Relaxed structures from a DFT study of the aqueous cleavage of the Ga-N bond of Ga(NH2)2(NH3)-NHGa(NH2)2(NH3) (a cluster model of GaN) by H2O2 (keeping its O-O bond); 3 further explicit waters

They can include metastable forms and fragments. Learned potentials proposed many of the starting structures.

The reactants' complex (2 Ga, 23 H, 7 N and 5 O atoms, singlet), relaxed in B3LYP-D4 in a continuum of water:
37
pbc="F F F"
N -1.85 -1.334 0.932
Ga -0.845 0.048 1.771
N 0.433 -0.901 2.989
N -1.907 1.433 2.547
N 0.381 0.951 0.533
Ga 0.699 0.174 -1.382
N -1.378 0.54 -1.86
N 2.733 -0.246 -0.915
N 1.038 -0.541 -3.394
O 1.894 -2.831 0.818
O 2.526 -1.696 1.519
O 1.16 1.928 -2.137
O -2.724 2.448 0.135
O 0.27 -1.672 -0.901
H -2.039 -2.121 1.556
H -2.756 -1.018 0.581
H 0.758 -0.296 3.748
H 0.01 -1.722 3.431
H -1.373 2.125 3.076
H -2.644 1.092 3.167
H 1.285 -2.379 0.15
H 0.055 1.914 0.422
H -1.929 -0.321 -1.866
H -1.474 0.963 -2.785
H 3.301 0.602 -0.879
H 2.777 -0.713 0.02
H 1.367 -1.509 -3.39
H 0.193 -0.523 -3.97
H 1.739 0.019 -3.883
H 3.18 -0.871 -1.589
H 1.303 -1.226 2.432
H 1.086 2.622 -1.469
H -0.545 -1.667 -0.342
H -1.83 1.182 -1.193
H -2.498 2.113 1.064
H 1.294 1.038 0.987
H -3.689 2.398 0.077

An intermediate (2 Ga, 23 H, 7 N and 5 O atoms, singlet), relaxed in B3LYP-D4 in a continuum of water:
37
pbc="F F F"
N -2.73 1.434 1.923
Ga -1.199 0.326 1.645
N -0.785 -1.187 2.749
N 0.397 1.519 1.774
N -1.1 -0.246 -0.221
Ga 0.653 -1.173 -0.857
N 1.481 0.669 -1.484
N 2.415 -2.095 -1.782
N -0.264 -1.387 -2.797
O 1.74 -0.832 0.784
O 1.621 -1.877 1.798
O 0.029 -2.934 -0.367
O -2.411 3.334 -0.116
O 0.191 2.999 -0.539
H -3.606 0.916 1.82
H -2.754 1.841 2.861
H -0.822 -0.963 3.745
H 0.719 -1.652 2.233
H 0.385 2.205 0.97
H 0.511 2.021 2.657
H 1.196 0.883 1.63
H -1.314 0.56 -0.816
H 2.439 0.739 -1.134
H -2.574 2.685 0.626
H 2.894 -1.54 -2.496
H 2.179 -2.994 -2.21
H -0.836 -0.577 -3.051
H -0.889 -2.197 -2.789
H 0.396 -1.532 -3.565
H 3.101 -2.288 -1.048
H -1.446 -1.955 2.608
H 0.439 -3.114 0.493
H 0.982 1.534 -1.158
H 1.545 0.729 -2.503
H -1.423 3.248 -0.298
H -1.851 -0.917 -0.4
H 0.691 3.814 -0.685

An intermediate (2 Ga, 23 H, 7 N and 5 O atoms, singlet), relaxed in B3LYP-D4 in a continuum of water:
37
pbc="F F F"
N 1.425 -0.439 -1.975
Ga 1.082 1.5 -1.188
N 3.086 1.382 -0.294
N -0.889 1.405 -2.043
N 0.306 0.734 0.563
Ga -0.671 -1.047 0.919
N -0.657 -0.524 3.064
N -1.683 -2.93 1.629
N -2.502 -0.31 0.592
O -0.74 -1.857 -0.967
O -1.948 -1.389 -1.663
O 1.037 -1.975 1.144
O 1.853 2.162 -2.873
O 0.86 3.373 -0.603
H 0.632 -1.055 -1.691
H 1.477 -0.415 -2.994
H 3.286 0.496 0.179
H 3.805 1.509 -1.01
H -0.895 1.774 -2.995
H -1.541 1.976 -1.5
H -1.277 0.451 -2.071
H -0.337 1.457 0.898
H 0.293 -0.541 3.445
H -1.023 0.418 3.215
H -2.562 -2.766 2.126
H -1.094 -3.494 2.246
H -3.224 -0.673 1.214
H -2.409 -0.906 -0.857
H -2.554 0.709 0.65
H -1.905 -3.511 0.818
H 2.288 -0.875 -1.644
H 0.955 -2.904 0.893
H 3.221 2.124 0.397
H -1.217 -1.153 3.643
H 1.863 3.128 -2.837
H 1.067 0.754 1.245
H 0.592 3.416 0.324

An intermediate (2 Ga, 23 H, 7 N and 5 O atoms, singlet), relaxed in B3LYP-D4 in a continuum of water:
37
pbc="F F F"
N -1.899 -0.361 -2.235
Ga -0.518 -1.653 -1.196
N -1.738 -2.027 0.257
N 0.961 -2.896 -0.154
N 0.758 -0.161 -0.999
Ga 0.992 0.77 0.855
N -1.078 1.23 0.809
N 1.044 1.874 2.735
N 1.273 2.614 -0.175
O 0.823 -0.903 1.93
O -0.499 -1.162 2.495
O 2.925 0.516 0.9
O -0.417 -2.709 -2.766
O -1.054 2.329 -1.791
H -2.869 -0.503 -1.944
H -1.674 0.655 -2.112
H -2.696 -1.717 0.081
H -1.799 -3.031 0.442
H 1.091 -2.36 0.721
H 0.653 -3.841 0.085
H 1.87 -2.981 -0.615
H 0.528 0.567 -1.679
H -1.382 1.877 1.539
H -1.662 0.398 0.894
H 0.502 1.381 3.449
H 2.006 1.928 3.077
H 2.146 2.608 -0.707
H 0.481 2.717 -0.848
H 1.295 3.444 0.421
H 0.686 2.832 2.697
H -1.025 -1.486 1.683
H 3.143 -0.16 1.556
H -1.868 -0.56 -3.238
H -1.266 1.678 -0.116
H 0.192 -3.45 -2.642
H 1.694 -0.484 -1.253
H -1.616 3.027 -2.158

The products' complex (2 Ga, 23 H, 7 N and 5 O atoms, singlet), relaxed in B3LYP-D4 in a continuum of water:
37
pbc="F F F"
N -0.91 1.946 -3.313
Ga 0.244 2.055 -1.388
N 0.549 3.92 -1.694
N 1.258 2.096 0.534
N 1.41 0.589 -1.941
Ga -0.573 -1.516 1.449
N -1.073 -1.365 -0.61
N 0.092 -1.768 3.499
N 0.283 -3.424 0.949
O 1.239 -0.733 1.117
O 1.9 -1.247 -0.078
O -1.196 0.297 1.88
O -2.243 -2.445 1.845
O -1.394 1.555 -0.587
H -1.709 2.585 -3.301
H -0.35 2.184 -4.135
H 0.595 4.196 -2.676
H 1.386 4.292 -1.242
H 1.281 1.12 0.882
H 0.795 2.676 1.236
H 2.222 2.428 0.461
H 1.11 0.169 -2.824
H -1.299 -0.38 -0.819
H -1.884 -1.939 -0.848
H -0.637 -1.473 4.152
H 0.339 -2.73 3.746
H 0.591 -3.979 1.75
H -1.286 1.009 -3.47
H -0.349 -4.013 0.402
H 0.915 -1.191 3.688
H -2.072 0.261 2.288
H 1.678 -0.541 -0.802
H 1.104 -3.219 0.371
H -0.305 -1.639 -1.226
H -2.764 -1.95 2.491
H 2.35 0.95 -2.124
H -1.297 1.227 0.337

The reactants' complex (2 Ga, 23 H, 7 N and 5 O atoms, singlet), relaxed in B3LYP-D4 in a continuum of water:
37
pbc="F F F"
N -2.336 -0.976 1.109
Ga -1.021 0.182 1.888
N 0.168 -1.549 2.521
N -2.077 1.935 1.248
N 0.557 0.688 0.794
Ga 0.947 -0.315 -0.98
N -1.072 -0.298 -1.51
N 1.42 -1.234 -2.921
N 3.043 -0.433 -0.454
O -0.634 3.204 -1.369
O -1.882 2.426 -1.533
O 1.296 1.432 -1.839
O -1.087 0.87 3.659
O 0.844 -2.124 -0.22
H -2.367 -1.916 1.504
H -3.288 -0.609 1.142
H 0.994 -1.321 3.079
H -0.349 -2.271 3.028
H -3.056 1.899 1.542
H -1.682 2.775 1.678
H 0.084 2.532 -1.564
H 0.508 1.68 0.551
H -1.294 -0.797 -2.372
H -1.391 0.693 -1.611
H 2.402 -1.139 -3.192
H 1.218 -2.236 -2.892
H 3.175 -0.963 0.411
H 3.618 -0.889 -1.166
H 3.44 0.497 -0.305
H 0.868 -0.84 -3.688
H 0.491 -1.943 1.617
H 1.421 1.357 -2.794
H 0.027 -2.555 -0.504
H -1.629 -0.71 -0.736
H -0.674 0.257 4.282
H 1.383 0.608 1.391
H -2.066 2.085 0.209

A reactant or product on its own (1 Ga, 8 H, 3 N and 2 O atoms, singlet), relaxed in B3LYP-D4 in a continuum of water:
14
pbc="F F F"
N 1.434 1.001 -0.319
Ga 0.087 -0.159 0.346
N -1.009 -0.74 -1.264
N 0.347 -1.687 1.394
O -1.066 1.186 1.112
O -0.728 2.466 0.47
H 2.303 0.998 0.217
H 1.683 0.853 -1.299
H -1.282 0.061 -1.843
H -1.875 -1.211 -0.978
H -0.499 -1.392 -1.869
H 0.947 -1.531 2.205
H -0.521 -2.104 1.736
H 0.179 2.259 0.093
